First-principles data

At the MACE-MPA-0 (machine-learned potential) level, silver at a substitutional site ($\mathrm{Ag_{Au}}$) in hcp Au (1/36 substitution) shows a substitutional energy of -0.17 eV. According to LDA, a 2D form of 1T-SnSe$_{2}$ (4L) has a conduction band minimum below the vacuum level of 5.46 eV. As measured, SnSe2 (P-3m1) has an electron affinity of 5.18 eV (n-type).